r2SCAN run on anatase TiO2 in I41/amd, Al on Ti's site (remark: this charge state isn't settled) finished: on-site magnetic moment of Al in the +2 charge state, integrated over the PAW sphere = 0.00 Bohr magnetons
r2SCAN run on C in Fd-3m, interstitial Al (remark: the spin is unsure; a lower state may be missing) finished: on-site magnetic moment of Al in the +2 charge state, integrated over the PAW sphere = 0.00 Bohr magnetons, on-site magnetic moment of Al in the 0 charge state, integrated over the PAW sphere = 0.02 Bohr magnetons, on-site magnetic moment of Al in the -2 charge state, integrated over the PAW sphere = 0.01 Bohr magnetons